SiO2(101) (α-cristobalite, 4.9 single silanols/nm²), band of the bend of OH bonded to Si (the 3rd highest in wavenumber of 3 such; one mode per cell) at the reacting site after the step O-H* + SiMe2(NMe2)2 → O-SiMe2(NMe2)* + HNMe2, 1.6 nm² cell / DFT (PBEsol) (remark: not checked against measurements; the product may have lower forms) / infrared intensity per cell for polarization perpendicular to the surface: 19 km/mol